Compound & System & Method & Remark & Fermi-referenced Ru 3d5/2 XPS binding energy calibrated to a single measured peak [eV] & Ru 3d5/2 BE shift from the substrate signal [eV] \\
\hline
Ru(0001), with a quarter layer of O in hcp hollows (2×2) & Ru atom (in C7H9Ru; bonded to 5 C, and to O and 4 Ru of the surface) of the adsorbed product of the step Ru(EtCp)2 → Ru(EtCp)* + EtCp*, coverage 0.99 per nm² & PBEsol ΔSCF on r²SCAN+rVV10 geometries & its lab check passed, but had no case like this; the product may have lower forms; less sure for a transition metal in a compound & 279.91 & -0.08 \\